## Rb2PrInCl6 (P21/c)
r²SCAN+rVV10 results
maximum phonon frequency ω_max at the Gamma point (no NAC): 256 cm^-1
scattering efficiency S of the strongest band at Raman shifts above 50 cm⁻¹: 100.5 10⁻⁹ per cm and steradian
area of the most intense Raman band as a percentage of the total spectral area: 22 %
total Raman efficiency S_tot for shifts above 50 cm⁻¹ without LO lines: 460.4 10⁻⁹ per cm and steradian